When AuHg3S2 (No. 51) is calculated with PBE+D3(BJ), the crystallographic density Dx is 10.08 g cm⁻³, the mean nearest-neighbour (NN) spacing is 2.524 Å, the cell parameter a is 6.689 Å, the b is 7.984 Å, the lattice parameter c is 5.325 Å and the average distance between S and its 2 nearest neighbours is 2.392 Å.